Within PET-OMat-S (machine-learned potential), dhcp Pd (P63/mmc) (+1% biaxial strain in the (0001) plane) is found to have a lowest optical phonon at the zone centre (negative if imaginary) of 54.58 cm⁻¹. Within PBE+D3(BJ), Li2H2OSe (Pm) is found to have an electron effective mass of 0.39 electron masses.